Computed values

Formula, Space group, Method, Remark, "Mixing enthalpy (reference states: Sn and Si, both in space group I41/amd) [meV per atom]"
Sn₂Si, "I4₁/amd, #141", LAK, doubtful: it includes the strain energy of another functional's geometry, 130.1